First-principles data

[transition-state theory on r2SCAN+rVV10 (no better than guessing on published processes)] Mo(110) (bare) vs. AlN(0001) (top Al atoms: 75% NH2, 25% NH3), initial uptake of MoCl5 after the inhibitor aniline (100 Pa; a full layer wherever it stays), under 10 Pa of precursor (remark: this method missed its lab check on sticking probabilities; first steps on ideal surfaces, not a film's selectivity; the limits are for a further step that takes 1 s or no time; this approach missed its lab check on selectivity; uptake on AlN may be too low): lower limit of log10 of the uptake rate on Mo(110) over that on AlN (400 °C) = 1.8, lower limit of log10 of the uptake rate on Mo(110) over that on AlN (550 °C) = 1.5, upper limit of log10 of the uptake rate on Mo(110) over that on AlN (400 °C) = 3.6, upper limit of log10 of the uptake rate on Mo(110) over that on AlN (550 °C) = 3.8